DFT results

rhombohedral ordered Al0.5Ga0.5F3 (R-3, #148), neutral Ga self-interstitial (Ga_i), 32-atom simulation cell, with respect to the elemental phases / DFT-r2SCAN (remark: doubtful: it includes the strain energy of another functional's geometry) / formation energy 4.51 eV
trigonal SnGe2SeTe2 (P3m1, #156), neutral Se-on-Ge antisite defect (Se_Ge) (next to 6 Te), 24-atom simulation cell, with respect to the elemental phases / MACE-MPA-0 (machine-learned potential) / formation energy 1.00 eV
cubic MgAg2Al (Fm-3m, #225), neutral Mg vacancy (V_Mg), 32-atom simulation cell, with respect to the elemental phases / DFT-PBE (remark: doubtful) / formation energy 0.68 eV
ZrTa5C6 (P-3m1), neutral C vacancy (site 3 of 3), 36-atom cell, from the pure elements / DFT-r2SCAN (remark: doubtful) / formation energy 0.33 eV